Computed values

According to rev-vdW-DF2//r2SCAN+rVV10, the reaction SnCl4 → SnCl3* + Cl* (opening one of the surface's Si-Si bonds) on silicon (100) surface, 2×1 dimer reconstruction, with one hydrogen atom on each dimer atom (cell footprint 1.18 nm²) (remark: r2SCAN+rVV10 missed its lab check on barriers; other bonds change too) has an activation barrier (from the adsorbed state) of 1.13 eV and a transition-state energy (relative to the separated reactants) of 0.77 eV. According to rev-vdW-DF2//r2SCAN+rVV10, the reaction PH2C(CH3)3(g) → PHC(CH3)3* + H* (dissociative adsorption; PHC(CH3)3 goes to the In atom and H to the P atom) at two bonded surface atoms (bare In and bare P) on clean InP(110) (1.47 nm² cell) (remark: r2SCAN+rVV10 missed its lab check on barriers) has an activation barrier (from the adsorbed state) of 1.27 eV, a transition-state energy (relative to the separated reactants) of 0.23 eV and a reverse barrier of 1.04 eV. According to PBE0-D3(BJ) on r2SCAN+rVV10 geometries, the reaction Si-H + H2O → Si-OH + H2 of one molecule with one Si-H bond in hydrogenated amorphous silicon nitride (SiN:H) with 20% H (modelled as Si44N62H26) (at the bond with the lowest transition state found) (remark: barely checked against measurements; the glass is a bond-switching model; probably about 0.2 eV too low, to judge by coupled cluster on molecules) has an activation barrier (from the molecule's lowest state beside the bond) of 0.57 eV. At the rev-vdW-DF2//r2SCAN+rVV10 level, the etch step (*O)SiF3 + H2(g) → *OH + SiHF3(g) (H2 breaking the last Si-O back bond; once the site has reacted with 2 HF) on (101)-oriented α-cristobalite SiO2 with 4.9 single surface silanol groups per square nanometer (computational cell spanning 1.63 nm² in the surface plane) (remark: r2SCAN+rVV10 missed its lab check on barriers) shows an activation barrier (from the adsorbed state) of 2.22 eV, a transition-state energy (relative to the separated reactants) of 2.18 eV, a reverse barrier (from the adsorbed products) of 1.30 eV and an overall barrier (largest rise from any state to a later one, desorption included) of 2.22 eV. According to optB88-vdW//r2SCAN+rVV10, the reaction CF3COOH → O2CCF3* + H* (opening one of the surface's Si-N bonds) on amorphous Si3N4 with 4.3 NH2 and 4.3 NH per nm² (1.16 nm² cell) (remark: r2SCAN+rVV10 missed its lab check on barriers; its edge-sharing tetrahedra may be unusually reactive; one patch of a glass that a learned potential made; the slab has a lower form) has an activation barrier (from the adsorbed state) of 0.03 eV, a transition-state energy (relative to the separated reactants) of -0.95 eV and a largest barrier from a minimum on the path itself of 0.47 eV. According to RPBE//r2SCAN+rVV10, the etch step *RuCl + *Cl → RuCl2(g) (the Ru is an adatom, and takes Cl from the terrace) on Ru(0001) with 6.0 Cl per nm² on its terrace (1.01 nm² cell) (remark: not checked against measurements; its electronic state is in doubt) has an activation barrier of 0.15 eV and a reverse barrier (from the adsorbed products) of 0.08 eV. According to r2SCAN+rVV10, the reaction AlCl3(g) → AlCl2* + Cl* (dissociative adsorption; AlCl2 goes to the N atom and Cl to the Ga atom) at two bonded surface atoms (bare Ga and bare N) on clean GaN(11-20) (1.14 nm² cell) (remark: this method missed its lab check on barriers) has an activation barrier (from the adsorbed state) of 1.64 eV, a transition-state energy (relative to the separated reactants) of -1.87 eV and a reverse barrier of 0.18 eV. According to r2SCAN+rVV10, the reaction Mo(NtBu)2(NMe2)2 → Mo(NtBu)(NMe2)2* + NtBu* (Mo(NtBu)2(NMe2)2 = bis(tert-butylimido)bis(dimethylamido)molybdenum) on bare C54-TiSi2(001) (1.57 nm² cell) (remark: this method missed its lab check on barriers; a lower path may exist; includes a rearrangement of the surface; other bonds change too; the adsorbed molecule has a nearly broken bond; the slab has a lower form) has an activation barrier (from the adsorbed state) of 0.32 eV. According to HSE06-D3(BJ)//r2SCAN+rVV10, the etch step (*Br)2(*O)2HfBr2 → the surface without it + HfBr4(g) (HfBr4 leaving; once the site has reacted with 4 HBr) on uncovered amorphous HfO2 surface (simulation cell with a 1.19 nm² cross-section parallel to the surface) (remark: not checked against measurements; a lower path may exist; it's only for a move to another site; one patch of a glass that a learned potential made; the saddle may be that of another motion) has an activation barrier (from an intermediate) of 0.69 eV and a reverse barrier (from an intermediate) of 0.83 eV. According to rev-vdW-DF2//r2SCAN+rVV10, the reaction Ru(C6H6)(chd) → Ru(C6H6)* + chd (Ru(C6H6)(chd) = (benzene)(1,3-cyclohexadiene)ruthenium) on amorphous WO3 with 4.1 × 10¹⁴ OH/cm² (model of W native oxide) (cell footprint 1.46 nm²) (remark: r2SCAN+rVV10 missed its lab check on barriers; a lower path may exist; from a constrained structure, not a true saddle; its electronic state is in doubt; may be too low, as electrons probably enter the slab's coarsely sampled conduction band; one patch of a glass that a learned potential made) has an activation barrier (from the adsorbed state) of 1.68 eV and a transition-state energy (relative to the separated reactants) of 0.82 eV. At the r2SCAN+rVV10 level, the ligand transfer F* + AlCl(CH3)2 → CH3* + AlFCl(CH3), which hands CH3 to a top Ga atom (originally bonded to 3 F and 2 O) on fluorinated β-Ga2O3(010) with 11.6×10¹⁴ F/cm² (simulation cell with a 1.37 nm² cross-section parallel to the surface) (remark: this method missed its lab check on barriers; a higher saddle may lie on the way; the saddle covers only a later part of the step; the saddle may be that of another motion; the surface is metastable, as it has a lower form) shows an activation barrier (from the start of the path) of 0.09 eV, a transition-state energy (relative to the separated reactants) of -2.61 eV and an overall barrier (largest rise from any state to a later one, desorption included) of 1.89 eV. At the rev-vdW-DF2//r2SCAN+rVV10 level, the reaction N-H* + AlMe2(OiPr) → N-AlMe(OiPr)* + CH4 (first ligand exchange) on AlN(10-10), with one NH2 on each top Al and one H on each top N (0.93 nm² cell) (remark: r2SCAN+rVV10 missed its lab check on barriers; a higher saddle may lie on the way; other bonds change too) shows an activation barrier (from the adsorbed state) of 1.10 eV, a transition-state energy (relative to the separated reactants) of -0.40 eV and a reverse barrier (from the adsorbed products) of 2.01 eV. At the optB88-vdW//r2SCAN+rVV10 level, the reaction Ge-H* + BuSH → Ge-SBu* + H2 (BuSH = butanethiol) on Si0.5Ge0.5(100)(2×1) at 1 ML H coverage (one H on each dimer atom) (cell footprint 1.22 nm²) (remark: r2SCAN+rVV10 missed its lab check on barriers; one random arrangement of the alloy) shows an activation barrier (from the adsorbed state) of 1.48 eV and a transition-state energy (relative to the separated reactants) of 0.97 eV. According to RPBE//r2SCAN+rVV10, the reaction 2 P (top layer) → P2(g) + a dimer vacancy (desorption of a group V dimer) at the two atoms of one dimer (bare P and bare P) on clean Si(001)-(2×1) with a top layer of P (cell cross-section 2.36 nm² parallel to the surface) (remark: not checked against measurements; for the first to leave a perfect terrace; no saddle was found) has an activation barrier of 5.02 eV. According to ωB97M-V//r2SCAN+rVV10, the reaction Mo(cht)(CO)2* + H2 → Mo(cht)(CO)(H2)* + CO on amorphous Al2O3 with 7.2 OH per nm², carrying the product of Mo(cht)(CO)3 → Mo(cht)(CO)2* + CO (1.11 nm² cell) (remark: not checked against measurements; one patch of a glass that a learned potential made; the ligand could probably leave far faster unaided; the slab has a lower form) has an activation barrier (from the adsorbed state) of 1.57 eV and a transition-state energy (relative to the separated reactants) of 1.41 eV. At the optB88-vdW//r2SCAN+rVV10 level, the reaction PhCOOH → C7H5O2* + H* (by O-H scission; PhCOOH = benzoic acid) on bare (110) face of tungsten (cell footprint 1.13 nm²) (remark: r2SCAN+rVV10 missed its lab check on barriers) shows an activation barrier (from the adsorbed state) of 0.42 eV and a transition-state energy (relative to the separated reactants) of -3.00 eV. According to optB88-vdW//r2SCAN+rVV10, the reaction SiMe3(NMe2) → SiC4H12N* + CH3* (SiMe3(NMe2) = (dimethylamino)trimethylsilane) on bare WC(0001), ending in W (cell footprint 0.88 nm²) (remark: r2SCAN+rVV10 missed its lab check on barriers; a lower, reacted state exists) has an activation barrier (from the adsorbed state) of 0.75 eV. According to r2SCAN+rVV10, the reaction Mg-O + H2O → Mg-OH + H-O of one molecule with one Mg-O bond in CaMgSi2O6 with an amorphous structure (at one 1.97 Å bond picked as typical, with the attacked Mg bonded to 6 O, and the leaving O to 1 Si, 1 Mg and 1 Ca at angles of 101° and 129° to the bond) (remark: barely checked against measurements; a learned potential made the glass; other bonds change too; probably about 0.2 eV too low, to judge by coupled cluster on molecules; the search is unsure in glasses with a metal; includes the molecule's move from another atom, where it may react more easily; the attacked bond doesn't fully break) has an activation barrier (from the molecule's lowest state beside the bond) of 1.33 eV. According to HSE06-D3(BJ)//r2SCAN+rVV10, the reaction SiH2CH3* → SiH* + CH4(g) (elimination from an adsorbed fragment; the group's CH3 leaves with one of its own H atoms) at the two atoms of one dimer (Ge-SiH2CH3 and Ge-H) on otherwise H-covered Ge(001) with a (2×1) reconstruction (cell cross-section 2.56 nm² parallel to the surface) (remark: not checked against measurements) has an activation barrier (from the start of the path) of 2.84 eV, a reverse barrier (from the adsorbed products) of 1.25 eV and an overall barrier (largest rise from any state to a later one, desorption included) of 2.84 eV. According to RPBE//r2SCAN+rVV10, the etch step *Rh + *Cl → RhCl(g) (the Rh is an adatom, and takes Cl from the terrace) on Rh(111) with 1.0×10¹⁴ cm⁻² Cl adsorbed on the terrace (simulation cell with a 0.99 nm² cross-section parallel to the surface) (remark: not checked against measurements; its electronic state is in doubt; r2SCAN+rVV10's magnetism here may be an artefact) has an activation barrier of 0.20 eV and a reverse barrier (from the adsorbed products) of 0.30 eV. At the r2SCAN+rVV10 level, the etch step NF3(g) → F (on 1 Al) + NF2 (on 2 Al) (NF3 breaking its N-F bond) on Al(111) at zero adsorbate coverage (simulation cell with a 1.10 nm² cross-section parallel to the surface) (remark: not checked against measurements) shows an activation barrier (from the adsorbed state) of 0.14 eV, a transition-state energy (relative to the separated reactants) of 0.01 eV, a reverse barrier of 3.98 eV and an overall barrier (largest rise from any state to a later one) of 0.14 eV. At the HSE06-D3(BJ)//r2SCAN+rVV10 level, the etch step *TiF2 + HF(g) → *TiF2-F + H (on 1 O) (HF splitting its H-F bond) on F-terminated rutile TiO2(110) with terminal and bridging fluorine densities of 5.2 and 5.2 nm⁻², respectively (reactant geometry around one Ti of the site: r(Ti-O) = 1.86, 1.90, 1.90, 2.02 Å, r(Ti-F) = 1.97, 1.97 Å, in-plane cell area 1.15 nm²) (remark: not checked against measurements; sensitive to the slab's thickness; the surface is metastable, as it has a lower form) shows an activation barrier (from the adsorbed state) of 1.22 eV, a transition-state energy (relative to the separated reactants) of 0.98 eV, a reverse barrier of 0.36 eV and an overall barrier (largest rise from any state to a later one) of 1.22 eV. According to r2SCAN+rVV10, the reaction WCl5 → WCl4* + Cl* at a full inhibitor layer of acetic acid (bound by AcOH → C2H3O2* + ½ H2; 5.6 per nm²) on bare (100) face of TiN (cell footprint 1.78 nm²) (remark: not checked against measurements; a higher saddle may lie on the way; the adsorbed precursor is ionized, so this holds only at about one per cell) has an activation barrier (from the adsorbed state) of 2.85 eV. According to optB88-vdW//r2SCAN+rVV10, the reaction pyridine → C5H4N* + H* (by C-H scission) on bare (111) face of platinum (cell footprint 1.07 nm²) (remark: r2SCAN+rVV10 missed its lab check on barriers; its electronic state is in doubt) has an activation barrier (from the adsorbed state) of 0.71 eV and a transition-state energy (relative to the separated reactants) of -0.71 eV. At the rev-vdW-DF2 on r2SCAN+rVV10 geometries level, the reaction P-O + NH3 → P-NH2 + H-O of one molecule with one P-O bond in borophosphosilicate glass with three B and two P to 14 Si (modelled as Si28B6P4O75) (at the bond with the lowest transition state found) (remark: barely checked against measurements; the glass is a bond-switching model; probably about 0.2 eV too low, to judge by coupled cluster on molecules; includes the molecule's move from another atom, where it may react more easily) shows an activation barrier (from the molecule's lowest state beside the bond) of 1.72 eV. At the rev-vdW-DF2//r2SCAN+rVV10 level, the reaction Cl* + BuSH → SBu* + HCl (BuSH = butanethiol) on Cu(100), with half a layer of Cl in fourfold hollows (c(2×2)) (cell footprint 1.01 nm²) (remark: r2SCAN+rVV10 missed its lab check on barriers) shows an activation barrier (from the adsorbed state) of 1.16 eV and a transition-state energy (relative to the separated reactants) of 0.77 eV. At the rev-vdW-DF2//r2SCAN+rVV10 level, the reaction O-H* + AlMe2Cl → O-AlMeCl* + CH4 (first ligand exchange) on hydroxylated hexagonal La2O3(0001), with 10.0 OH per nm² (1.20 nm² cell) (remark: r2SCAN+rVV10 missed its lab check on barriers; a higher saddle may lie on the way; a lower path may exist) shows an activation barrier (from the adsorbed state) of 0.91 eV, a transition-state energy (relative to the separated reactants) of -1.60 eV and a reverse barrier (from the adsorbed products) of 2.01 eV. At the rev-vdW-DF2//r2SCAN+rVV10 level, the reaction SiMe3(NMe2) → SiMe3* + NMe2* (dissociative adsorption) on bare bixbyite In2O3(111) (cell cross-section 1.78 nm² parallel to the surface) (remark: r2SCAN+rVV10 missed its lab check on barriers) shows an activation barrier (from the adsorbed state) of 0.70 eV, a transition-state energy (relative to the separated reactants) of -0.42 eV, a reverse barrier of 1.35 eV and an overall barrier (largest rise from any state to a later one) of 0.70 eV. At the rev-vdW-DF2//r2SCAN+rVV10 level, the reaction O-H* + HfCp2Cl2 → O-Hf(C5H5)2Cl* + HCl (HfCp2Cl2 = dichlorobis(cyclopentadienyl)hafnium) on amorphous Ta2O5 with 4.7 OH/nm² (cell footprint 1.27 nm²) (remark: r2SCAN+rVV10 missed its lab check on barriers; one patch of a glass that a learned potential made; the slab has a lower form) shows an activation barrier (from the adsorbed state) of 0.64 eV and a transition-state energy (relative to the separated reactants) of -0.63 eV.